Calculated properties

| Compound | Symmetry | Theory | Result |
|---|---|---|---|
| Na$_4$AgTeO$_6$ | C2/c | DFT-r2SCAN | distance to the convex hull 0.0 meV atom⁻¹; E$_{coh}$ 3.67 eV atom⁻¹; ρ 4.74 g/cm³; ΔE$_f$ with SOC -1.454 eV atom⁻¹ |
| Ca$_2$MgPt$_3$Ga$_4$ | P$\bar{4}$m2 | DFT-r2SCAN | electric field gradient (EFG) V$_{zz}$ at calcium nuclei 2.02 ×10²¹ V/m²; Ca-site field-gradient asymmetry parameter 0.14; Ca quadrupolar coupling magnitude 2.00 MHz; highest Ca NQR frequency 0.427 MHz; electric field gradient (EFG) V$_{zz}$ at magnesium nuclei 0.52 ×10²¹ V/m²; Mg-site field-gradient asymmetry parameter 0.00 |